Computed values

Fe2GaMn2O24Sr4Y4Zr3 (No. 9); DFT-r2SCAN; formation energy: -3.08 eV per atom
CoF7MnY (No. 74); r2SCAN+U; volume: 13.9 Å³ per atom
HLi3O5W (No. 2), ion: Li, by: vacancy, directions: 1; r2SCAN (on a learned potential's structures, which DFT didn't relax again where its forces were small, with any size correction from that potential's own relaxations); migration barrier for Li by vacancies along the easiest path: 0.54 eV
CaO7V5 (No. 4); r2SCAN+U; calculated least direct gap: 0.41 eV
Bi4CdIn2Sn (No. 121); r2SCAN+rVV10; shear modulus: 15 GPa; Young's modulus: 39 GPa
CoLaNi4 (No. 191); DFT-r2SCAN; density: 8.53 g/cm³; energy above competing phases: 63 meV/atom; cohesive energy: 4.69 eV/atom; states at Fermi level: 0.95 per eV per atom
Ag5S4Ti (No. 8); r2SCAN+rVV10; volume: 20.2 Å³ per atom
LaO2Zn (No. 123); DFT-r2SCAN; formation energy: -2.38 eV per atom